Calculations on an O atom (bonded to 2 In and 2 Ga; 3.19 Å from the defect) at interstitial H (charge -1; as a hydroxyl; nearest metals In at 2.4 Å, In at 2.6 Å, In at 2.7 Å, In at 2.8 Å and Ga at 3.1 Å) in a-In-Ga-O (cation ratio In:Ga = 2:1) with DFT (r2SCAN) (remark: not checked against measurements; a learned potential made the glass; metals trap two of the electrons, and in HSE06 such forms are almost never as stable as charge +1; without the cell's charged background, about 0.2 eV higher per unit of positive charge; with the core hole its sign may differ) yield an initial-state O 1s binding-energy shift (relative to its element's mean in the defect-free film) of 0.30 eV and an initial-state O 1s binding-energy shift (relative to the same atom without the defect) of 0.41 eV.
With HISS, we obtain for an O vacancy near the interface of amorphous HfO2 on amorphous InGaZn4O7 (5.4 Å into the amorphous HfO2 from interface 1, at a site bonded to 3 Hf, Fermi level at the VBM of amorphous InGaZn4O7, against O2 molecules) (remark: one site in one model; the defect moves or rebonds away from this site; not converged with the cell's size; a lower structure may be missing; not checked against measurements) a formation energy (charge +2) of -3.20 eV.
Calculations on a shorted metal-ferroelectric-metal structure of Pca2_1 ZrO2(001) with Mo(110) as top and bottom electrodes (4 cation planes thick, bcc Mo strained to fit the film, abrupt single-domain model, polarization counted from cubic fluorite, polarity named as it started, planes counted from the interface that the polarization points away from) with r2SCAN+rVV10 (remark: not checked against measurements; the film didn't stay uniform, so its phase and any polarization are only the starting ones) yield an out-of-plane polar cation-anion offset in cation plane 2 of 0.24 Å and an out-of-plane polar cation-anion offset in cation plane 3 of 0.23 Å.
With DD-PBE0 on HSE06 geometries, we obtain for nitrogen in an interstitial position (N_i) in 3C-silicon carbide (F-43m) (3C polytype, charge +2, spin 1/2, about C2v symmetry, nucleus: Si with 4 C at 1.86 to 1.89 Å, 4.38 Å from the atom with the most spin, mean of 4 alike) a net spin on the atom (in its Voronoi cell) of 0.005 electrons.
With rev-vdW-DF2, we obtain for CH2 on the mixed aluminum/nickel-terminated NiAl (110) surface a shortest bond from adsorbate C to surface Al of 1.98 Å, a shortest bond from adsorbate C to surface Ni of 2.03 Å and a longest C-H bond length within the adsorbate of 1.14 Å.
With r2SCAN+rVV10, we obtain for wurtzite AlN with Zn on 16.7% of the cation sites and Si on 16.7% of the cation sites (stress-free, one quasi-random Al32Zn8Si8N48 cell) an effective coordination number of N of 3.7 and a mean bond length of N of 1.867 Å.
Calculations on MoCl5 adsorbed on a full inhibitor layer of ethanol (bound by EtOH → C2H5O* + ½ H2; 5.9 per nm²), less one molecule per cell, on clean Mo(110) surface (cell footprint 1.54 nm²) with transition-state theory on rev-vdW-DF2//r2SCAN+rVV10 (remark: not checked against measurements; the inhibitors move aside, over an unknown barrier; the reference layer relaxed to a lower form; with estimated vibrations) yield a Arrhenius activation energy of molecular desorption (400 °C) of 4.72 eV, a log10 of the rate constant of molecular desorption in s⁻¹ (250 °C) of -27.4, a log10 of the rate constant of molecular desorption in s⁻¹ (400 °C) of -17.3 and a log10 of the rate constant of molecular desorption in s⁻¹ (550 °C) of -10.9.
Calculations on C2H4* → 2 CH2* on Ir(111) with rev-vdW-DF2 yield a C-C distance in the transition state (breaking bond) of 2.07 Å, a magnitude of the transition state's imaginary frequency (rigid slab) of 438 cm-1, a net Bader charge on the adsorbate in the transition state of -0.18 e and a zero-point correction to the forward barrier of -0.09 eV.